1. amorphous In-Ga-O with In:Ga = 3:1, free of defects: r²SCAN ΔSCF (remark: such values missed their lab check; a learned potential made the glass) change in the mean binding-energy difference O 1s less Ga 2p (relative to crystalline β-Ga2O3, mean over 8 quenched samples) -0.43 eV, change in the mean binding-energy difference O 1s less Ga 2p (relative to crystalline β-Ga2O3, lowest of 8 quenched samples) -0.51 eV, change in the mean binding-energy difference O 1s less Ga 2p (relative to crystalline β-Ga2O3, highest of 8 quenched samples) -0.34 eV, scatter (1σ) of the change in the mean binding-energy difference O 1s less Ga 2p (over 8 quenched samples) 0.06 eV, change in the mean binding-energy difference O 1s less In 3d (relative to crystalline In2O3, mean over 8 quenched samples) -0.03 eV, change in the mean binding-energy difference O 1s less In 3d (relative to crystalline In2O3, lowest of 8 quenched samples) -0.09 eV
2. amorphous Ga-Zn oxide (Ga:Zn = 1:2), defect-free, quenched sample 4: r²SCAN ΔSCF (remark: such values missed their lab check; a learned potential made the glass) change in the mean binding-energy difference O 1s less Ga 2p (relative to crystalline β-Ga2O3) -0.02 eV, change in the mean binding-energy difference O 1s less Zn 2p (relative to crystalline ZnO) -0.26 eV